Simulation summary

formula, space group, theory, result
Zn₇Se₄S₂Te, "Cm, monoclinic", Stillinger-Weber (force field), shear sound speed (polycrystalline) 2.572 km s⁻¹; θ_D^el 301.9 K
SrCa₃Cl₈, "Pm3̄m, cubic", rVV10, shear sound speed (polycrystalline) 2.291 km s⁻¹; θ_D^el 259.5 K
Na₂GeBrCl₃, "Amm2, orthorhombic", DFT (PBEsol), shear sound speed (polycrystalline) 1.862 km s⁻¹; θ_D^el 208.6 K
Mg3GeC2N6, C2/m, DFT (LDA), shear sound speed (polycrystalline) 3.077 km s⁻¹; θ_D^el 460.1 K
BaSr₂MgAg₂, "I4mm, tetragonal", PET-MAD-S 1.6 (machine-learned potential), shear sound speed (polycrystalline) 1.700 km s⁻¹; θ_D^el 175.6 K
InAlB₂Sb₄, "Pmm2, orthorhombic", DFT (PBEsol), shear sound speed (polycrystalline) 2.509 km s⁻¹; θ_D^el 287.5 K
YScGe₂, "Amm2, orthorhombic", hybrid DFT (HSE06), shear sound speed (polycrystalline) 3.330 km s⁻¹; θ_D^el 398.4 K
In₂ZnZrN₄, "Pm, monoclinic", DFT (PBEsol), shear sound speed (polycrystalline) 2.770 km s⁻¹; θ_D^el 379.9 K
SnPbSSe, "Cm, monoclinic", MACE-MPA-0 (machine-learned potential), shear sound speed (polycrystalline) 1.495 km s⁻¹; θ_D^el 164.6 K
Cu₂CdSiS₂Te₂, "Fmm2, orthorhombic", DFT (PBEsol), shear sound speed (polycrystalline) 2.119 km s⁻¹; θ_D^el 250.1 K
Gd3RbK2S6, C2/m, hybrid DFT (HSE06), shear sound speed (polycrystalline) 2.565 km s⁻¹; θ_D^el 281.6 K
Fe₆Co₂NiPd₃, "C2/m, monoclinic", PET-OMat-S (machine-learned potential), shear sound speed (polycrystalline) 2.747 km s⁻¹; θ_D^el 392.7 K
Ca₃SiF₂, "Cmcm, orthorhombic", DFT (PBEsol), shear sound speed (polycrystalline) 3.290 km s⁻¹; θ_D^el 395.0 K
La₂Ga₂O₂Se₃S, "Pmc2₁, orthorhombic", DFT (PBEsol), shear sound speed (polycrystalline) 2.461 km s⁻¹; θ_D^el 304.4 K
Be₂Mg₂STe₃, "Pmm2, orthorhombic", HISS, shear sound speed (polycrystalline) 2.447 km s⁻¹; θ_D^el 278.9 K
ScGaSb₂S₆, "Pm, monoclinic", DFT (PBEsol), shear sound speed (polycrystalline) 2.059 km s⁻¹; θ_D^el 237.3 K
BeCdZn₂S₄, "Amm2, orthorhombic", DFT (PBEsol), shear sound speed (polycrystalline) 2.725 km s⁻¹; θ_D^el 339.3 K
CsGaSe₂, "C2/c, monoclinic", DFT (PBEsol), shear sound speed (polycrystalline) 1.236 km s⁻¹; θ_D^el 127.6 K
BaSr₃Au₂O₄I₂, "Cm, monoclinic", DFT (PBEsol), shear sound speed (polycrystalline) 1.648 km s⁻¹; θ_D^el 188.5 K; hole effective mass (harmonic mean over directions) 4.919 m₀
Mg₂ZnSn₃O₆, "Fmm2, orthorhombic", DFT (PBEsol), shear sound speed (polycrystalline) 2.003 km s⁻¹; θ_D^el 264.2 K
LaY₂Fe₃Si₆, "C2/m, monoclinic", PET-OMat-S (machine-learned potential), shear sound speed (polycrystalline) 3.235 km s⁻¹; θ_D^el 417.3 K
Fe9Al2Zn, P-3m1, MACE-MPA-0 (machine-learned potential), shear sound speed (polycrystalline) 2.571 km s⁻¹; θ_D^el 376.9 K
Lu₃NbO₇, "Cmcm, orthorhombic", DFT (PBEsol), shear sound speed (polycrystalline) 3.163 km s⁻¹; θ_D^el 453.3 K
Sr₃CaMg₆Ga₂, "R3m, rhombohedral", PET-OMat-S (machine-learned potential), shear sound speed (polycrystalline) 2.124 km s⁻¹; θ_D^el 231.0 K